Simulation summary

r²SCAN molecular dynamics gives the recoil ejection of F from the surface of rearranged amorphous Al2O3 with F (outermost F coordinated to 1 Al of the surface, one run after a 8.471 eV kick straight out along the normal, lateral cell area 1.11 nm², 0 K) (remark: a learned potential made the glass) a pull-back force on F at 6 fs of 4.13 eV/Å, a pull-back force on F at 12.91 fs of 3.52 eV/Å, a pull-back force on F at 19.71 fs of 2.88 eV/Å, a pull-back force on F at 29.48 fs of 1.78 eV/Å, a pull-back force on F at 41.2 fs of 1.03 eV/Å and a pull-back force on F at 54.76 fs of 0.55 eV/Å.